Compound & Symmetry & Case & Method & Remark & Strain energy per atom [meV/atom] & Mean in-plane stress σ∥ (positive = tensile) [GPa] \\
\hline
RbBrF2 & R-3m & (0001) plane strained biaxially by -0.75% & SevenNet-l3i5 (machine-learned potential) & doubtful: it relaxed to a cell whose proportions differ from the given one's by over 8% & 0.159 & -0.123 \\